Simulation summary

Ag-for-Ru substitution in amorphous Ru$_{72}$B$_{28}$, mean of the per-site values
functional: r2SCAN
remark: this method missed its lab check; a learned potential made the glass; some hops differ from the host atom's; only 2 sites gave a value; sites were chosen for an easy hop of the host's atom
E$_{a}$(vacancy hop) − E$_{a}$(Ru self-hop), from barrier difference minus vacancy binding: -0.88 eV